Calculated properties

clean InP(110) surface after uptake of 12.2 H atoms/nm², removal of one surface atom as InH3(g), 1.47 nm² surface cell by RPBE//r2SCAN+rVV10 (remark: not checked against measurements; a rebuilt layer, which a real surface needn't reach; an upper bound) -> removal energy at the easiest site found, with any ligands taken from the surface 2.05 eV
Cl-saturated Si(111) (one Cl bonded to each top Si atom) after 10.4 Cl per nm² has been adsorbed, removal of one surface atom as SiCl2(g), 1.15 nm² surface cell by HSE06//r2SCAN+rVV10 (remark: not checked against measurements; a rebuilt layer, which a real surface needn't reach; an upper bound) -> removal energy at the easiest site found, with any ligands taken from the surface 3.11 eV
clean p(2×2)-reconstructed Ge(100) surface with asymmetric (buckled) dimers after uptake of 1.6 HF/nm², removal of one surface atom as GeF(g), 1.28 nm² surface cell by HSE06//r2SCAN+rVV10 (remark: not checked against measurements; an upper bound) -> removal energy at the easiest site found, with any ligands taken from the surface 4.66 eV
amorphous HfO2 with 6.7 OH per nm², after adsorbing 5.0 HCl per nm², removal of one surface atom as HfCl4(g), 1.20 nm² cell by HSE06//r2SCAN+rVV10 (remark: not checked against measurements; a rebuilt layer, which a real surface needn't reach; an upper bound; one patch of a glass that a learned potential made) -> removal energy at the easiest site found, with any ligands taken from the surface 3.68 eV
amorphous InGaZnO4 slab with 15.5 H adatoms per nm² on its originally bare surface, removal of one surface atom as H2O(g), 1.16 nm² surface cell by RPBE//r2SCAN+rVV10 (remark: not checked against measurements; a rebuilt layer, which a real surface needn't reach; an upper bound; electrons probably enter the slab's conduction band, so it's sensitive to the cell and method; one patch of a glass that a learned potential made) -> removal energy at the easiest site found, with any ligands taken from the surface 0.76 eV
H-adsorbed Al(111) (θ = 3.6 H/nm², initially adsorbate-free surface), removal of one surface atom as AlH3(g), 0.83 nm² surface cell by RPBE//r2SCAN+rVV10 (remark: not checked against measurements; an upper bound) -> removal energy at the easiest site found, with any ligands taken from the surface 0.76 eV
surface formed by adsorbing HCl on bare rutile TiO2(110) at an areal density of 7.8 nm⁻², removal of one surface atom as TiCl4(g), 1.15 nm² surface cell by RPBE//r2SCAN+rVV10 (remark: not checked against measurements; a rebuilt layer, which a real surface needn't reach; an upper bound; sensitive to the slab's thickness) -> removal energy at the easiest site found, with any ligands taken from the surface -1.68 eV
H-passivated Si0.5Ge0.5(100)-2×1 (1 H/dimer atom) at an added O coverage of 13.1 atoms nm⁻², removal of one surface atom as SiO(g), 1.23 nm² surface cell by RPBE//r2SCAN+rVV10 (remark: not checked against measurements; a rebuilt layer, which a real surface needn't reach; an upper bound; one random arrangement of the alloy) -> removal energy at the easiest site found, with any ligands taken from the surface 4.36 eV
N-adsorbed Cu(110) (θ = 2.8 N/nm², initially adsorbate-free surface), removal of one surface atom as Cu(g), 0.72 nm² surface cell by r2SCAN+rVV10 (remark: not checked against measurements; an upper bound) -> removal energy at the easiest site found, with any ligands taken from the surface 4.79 eV
diamond (100) surface, initially bare with (2×1) symmetric dimers, with 19.8 × 10¹⁴ H atoms/cm² adsorbed, removal of one surface atom as CH2(g), 1.01 nm² surface cell by HSE06//r2SCAN+rVV10 (remark: not checked against measurements; a rebuilt layer, which a real surface needn't reach; an upper bound; r2SCAN+rVV10's magnetism here may be an artefact) -> removal energy at the easiest site found, with any ligands taken from the surface 6.20 eV
initially bare Mo(110), after adsorbing 14.3 F per nm², removal of one surface atom as MoF6(g), 0.84 nm² cell by RPBE//r2SCAN+rVV10 (remark: not checked against measurements; an upper bound) -> removal energy at the easiest site found, with any ligands taken from the surface 4.47 eV
H-adsorbed Ir(100) (θ = 10.2 H/nm², initially adsorbate-free surface), removal of one surface atom as Ir(g), 1.18 nm² surface cell by RPBE//r2SCAN+rVV10 (remark: not checked against measurements; an upper bound) -> removal energy at the easiest site found, with any ligands taken from the surface 6.98 eV
initially clean α-Al2O3(0001) surface after adsorption of 15.3 HCl molecules per nm², removal of one surface atom as H2O(g), 1.37 nm² surface cell by rev-vdW-DF2//r2SCAN+rVV10 (remark: not checked against measurements; a rebuilt layer, which a real surface needn't reach; an upper bound) -> removal energy at the easiest site found, with any ligands taken from the surface 1.51 eV
rearranged form of fluorinated β-Ga2O3(010), with terminal F and bridging F, after replacing 0.7 O per nm² by 2 F each, removal of one surface atom as GaF3(g), 1.37 nm² surface cell by rev-vdW-DF2//r2SCAN+rVV10 (remark: not checked against measurements; an upper bound) -> removal energy at the easiest site found, with any ligands taken from the surface 3.11 eV